| compound | system | theory | remark | result |
|---|---|---|---|---|
| Ga vacancy with added H near the interface of Si₃N₄ on the polar faces of Al₀.₂₅Ga₀.₇₅N | 3.2 Å inside Al₀.₂₅Ga₀.₇₅N from interface 1, where its (0001) metal face meets Si₃N₄ | r2SCAN meta-GGA | one site in one model; a metastable level in HSE06; the defect moves or rebonds away from this site; includes a wider rearrangement of the stack; the same calculation in HSE06 missed its lab check | defect transition level (+4/+3) above EV of Al₀.₂₅Ga₀.₇₅N 0.19 eV; defect transition level (+3/+2) above EV of Al₀.₂₅Ga₀.₇₅N 0.07 eV |
| near-interface H interstitial in Al₂O₃/Ge(001) | depth 6.8 Å into Ge measured from interface 2, the lower Ge(001) face facing Al₂O₃, 2 Ge bonding partners at charge +1, 1 Ge at charge -1 | TASK | one site in one model; the same calculation in HSE06 missed its lab check | ε(+1/-1) − E_VBM, Ge 0.33 eV |
| rupture of the Si–N bond of Si(NH₂)(OH)₂-N(SiH₃)₂ (a molecular model of silicon nitride) by the OH⁻ anion together with the N(CH₃)₄⁺ cation in water | extra explicit H2O: 3, etchant: 1 mol/L, preassociated, mechanism: associative | LC-ωPBE-D3(BJ)/SMD//B3LYP-D4 | this method missed its lab check | Gibbs energy ΔG of the fourth TS (silicon–nitrogen bond cleavage and hydrogen transfer) relative to the separate reactants at 25 °C 49.2 kJ mol⁻¹; ΔGPC relative to isolated reactants (T = 25 °C) -27.4 kJ mol⁻¹ |
| CH₃NCH₂* dissociating to CH₃N* + CH₂* on Al/Cu-terminated θ-CuAl₂ (101) | - | harmonic transition-state theory on RPBE//rev-vdW-DF2 | - | log₁₀ of the forward rate constant kf (s⁻¹) at 200 °C -1.6; log₁₀ of the forward rate constant kf (s⁻¹) at 300 °C 1.1; log₁₀ of the forward rate constant kf (s⁻¹) at 400 °C 3.0; log10 of the reverse rate constant in s⁻¹ at 300 °C, per site at unit coverages -2.7; common logarithm of the reaction probability per molecule striking the surface from the gas at 300 °C -11.4 |